parallel bilayer WSi$_2$N$_4$, AbBcBbA BcCaCcB → AbBcBbA CaAbAaC sliding, under a normal load of 1 GPa, stacking sequence read from the bottom, uppercase = anion
functional: LDA
remark: not checked against measurements
2D elastic constant C11 of one layer: 579.2 N/m
2D elastic constant C12 of one layer: 169.4 N/m

bilayer of MoSSe (S-Mo-Se from the bottom) over MoSSe (Se-Mo-S from the bottom) along the sliding path from AbA BcB to AbA CaC, under -2% biaxial strain, stacking listed bottom to top, anions in uppercase
functional: LDA
remark: not checked against measurements
2D elastic constant C11 of one layer: 157.3 N/m
2D elastic constant C12 of one layer: 32.6 N/m

an antiparallel bilayer of Sb2Te3 sliding from AbCaB CbAcB to AbCaB AcBaC stacking, sites lettered from the bottom, anions in capitals
functional: LDA
remark: not checked against measurements
2D elastic constant C11 of one layer: 64.8 N/m
2D elastic constant C12 of one layer: 17.0 N/m

a bilayer of ZrSSe (S-Zr-Se from the bottom) on ZrSSe (Se-Zr-S from the bottom) sliding from AcB CaB to AcB AbC stacking, sites lettered from the bottom, anions in capitals
functional: LDA
remark: not checked against measurements
2D elastic constant C11 of one layer: 74.7 N/m
2D elastic constant C12 of one layer: 15.0 N/m